Calculated properties

intermetallic Ni₂Ir₁₃ (space group P1̄) / r2SCAN meta-GGA / ΔE_f: 0.01 eV atom⁻¹
CaMg4Cu2 (space group P42/mnm) / r2SCAN meta-GGA / ΔE_f: -0.06 eV atom⁻¹
gallium tin molybdenum fluoride Ga₇Sn₈MoF₄₀ (space group P1̄) / r2SCAN meta-GGA / ΔE_f: -2.66 eV atom⁻¹
lithium titanium cobalt germanide LiTiCoGe (space group F4̄3m) / DFT (PBEsol) / ΔE_f: -0.59 eV atom⁻¹
Al₁₅BC₈S₈ (space group C2) / r2SCANh / ΔE_f: -0.69 eV atom⁻¹
magnesium platinum silicide Mg₅Pt₁₀Si₁₆ (space group F4̄3m) / r2SCAN meta-GGA / ΔE_f: -0.62 eV atom⁻¹
Mn3GaC (space group Pm-3m) / r2SCAN+rVV10 / ΔE_f: -0.18 eV atom⁻¹
barium strontium copper oxide Ba₇SrCu₁₆O₁₆ (space group I4̄2m) / r2SCANh / ΔE_f: -1.52 eV atom⁻¹